Calculated properties

Al$_4$PAsSb$_2$ (space group Amm2, No. 38), substitutional Zn impurity at the Al site (next to 2 As and 2 Sb), 1 in 24 | DFT-r2SCAN | lattice parameter a: 4.146 Å | unit-cell edge length b: 8.236 Å | length of lattice vector c: 11.85 Å | average distance from the dopant site to its 4 nearest neighbors: 2.531 Å | relative change in volume per atom: -0.233 %
Co$_5$Al$_6$ (space group C2/m, No. 12), substitutional Ga impurity at the Al site (12-fold site), 1 in 18 | DFT-r2SCAN | lattice parameter a: 6.853 Å | unit-cell edge length b: 11.99 Å | length of lattice vector c: 4.000 Å | average distance from the dopant site to its 12 nearest neighbors: 2.632 Å | relative change in volume per atom: 0.007 %